Calculated properties

Within HSE06, a-Si-Sc-O-N (cation ratio Si:Sc = 74:26, N/(N+O) = 0.27) (remark: a learned potential made the glass) is found to have a calculated electronic band gap taking tail states into account of 4.402 eV.